Simulation summary

r2SCAN run on CdIrAl₂ [Cmcm] finished: electronic density of states near the Fermi level (within about 0.4 eV) = 0.316 states/eV per atom